Computed values

formula & case & functional & remark & result \\
\hline
bare TiN(100) surface & surface Ti atom (bonded to 5 N, and to N of the adsorbate; level with the adsorbate-free surface's top heavy atom; one of 2 alike) beside the adsorbed product of the step SiMe2(NMe2)2 → SiMe2(NMe2)* + NMe2*, θ = 0.86 nm⁻² & r2SCAN ΔSCF on r2SCAN+rVV10 geometries & its lab check passed, but had no case like this; the product may have lower forms & Ti 2p3/2 relative binding energy (substrate line set to zero) 0.26 eV; Ti 2p3/2 BE shift from the substrate line (initial-state part only) 0.36 eV; final-state contribution to the Ti 2p3/2 core-level shift relative to the substrate peak -0.10 eV \\
bare C54-TiSi2(001) & surface Ti atom (bonded to 7 Si, and to N of the adsorbate; 0.2 Å above the adsorbate-free surface's top heavy atom; one of 2 alike) beside reacted Sn(NMe2)4 (split into C2H6NSn (on Si and Ti), 2 × C2H6N (on Ti) and C2H6N (on Si)), coverage 0.64 per nm² & PBEsol ΔSCF on r2SCAN+rVV10 geometries & its lab check passed, but had no case like this; the thin slab distorts; the surface is metastable, as it has a lower form; other products may be lower & Ti 2p3/2 relative binding energy (substrate line set to zero) 0.75 eV \\